Within PBEsol, ordered SnSi0.5Ge2.5C (Cm) is found to have a calculated energy gap of 0.0 eV.

Within PBEsol+DMFT, Co2PtPd (P4/mmm) (-1% uniaxial strain along [001]) is found to have a calculated energy gap of 0.0 eV.